First-principles data

formula  space group  case  theory  remark  result
dinickel silicide  -  (100)-oriented film, about 8 Å thick, with Pd for the outermost Ni  DFT-HSE06  -  density of states within about 0.2 eV of the Fermi energy 0.220 states/eV per atom
CoPd  -  (0001) film, about 8 Å thick ({111} on the underlying cubic axes), with Ru for the outermost Pd  DFT-HSE06  -  density of states within about 0.2 eV of the Fermi energy 0.571 states/eV per atom; near-E_F spin polarization -46.26 %; largest local magnetic moment (spin contribution) 2.194 μ_B
orthorhombic AuPd4W  Pmmm  -  DFT-PBEsol  -  density of states within about 0.2 eV of the Fermi energy 0.559 states/eV per atom; Voigt–Reuss–Hill shear modulus 85.40 GPa; aggregate Young's modulus Y (VRH) 227.3 GPa; Poisson's ratio (Voigt–Reuss–Hill average) 0.331; longitudinal acoustic velocity (polycrystalline average) 4.761 km s⁻¹; polycrystalline shear wave velocity 2.393 km s⁻¹
Ni2SnY2  -  (100)-oriented film, about 7 Å thick (on the ordered crystal's own axes)  DFT-r2SCAN  -  density of states within about 0.2 eV of the Fermi energy 0.670 states/eV per atom
tetragonal AuIrSn4  P4/mmm  -  r2SCAN+SOC  -  density of states within about 0.2 eV of the Fermi energy 0.351 states/eV per atom
monoclinic AsMo2S2(010)  P21/m  9.5 Å film  DFT-HSE06  -  density of states within about 0.2 eV of the Fermi energy 0.248 states/eV per atom
CaCu4Zn2  -  (101)-oriented film, about 8 Å thick (on the ordered crystal's own axes), with Ag for the outermost Cu  DFT-PBEsol  -  density of states within about 0.2 eV of the Fermi energy 0.445 states/eV per atom
tetragonal CrN2Ni  I-42d  -  DFT (LDA)  -  density of states within about 0.2 eV of the Fermi energy 0.592 states/eV per atom; near-E_F spin polarization 11.86 %; largest local magnetic moment (spin contribution) 0.277 μ_B
trigonal Co2In3  P-3m1  -  DFT-HSE06  -  density of states within about 0.2 eV of the Fermi energy 0.363 states/eV per atom; near-E_F spin polarization -46.46 %; largest local magnetic moment (spin contribution) 1.731 μ_B
Cu3Au-type CrPt3(111)  -  4.5 Å film  DFT-PBEsol  -  density of states within about 0.2 eV of the Fermi energy 1.585 states/eV per atom; near-E_F spin polarization 34.00 %; largest local magnetic moment (spin contribution) 2.754 μ_B
monoclinic Br2Cs2I4Ta(110)  C2/m  19.3 Å film  DFT-PBEsol  -  density of states within about 0.2 eV of the Fermi energy 1.000 states/eV per atom
Sc4Bi2O  I4/mmm  -  DFT-r2SCAN  doubtful: it relaxed to a cell whose proportions differ from the given one's by over 8%  density of states within about 0.2 eV of the Fermi energy 0.537 states/eV per atom; Voigt–Reuss–Hill shear modulus 39.64 GPa; aggregate Young's modulus Y (VRH) 102.0 GPa; elastic stiffness coefficient c11 180.0 GPa; elastic stiffness coefficient c12 57.43 GPa; elastic stiffness coefficient c13 58.09 GPa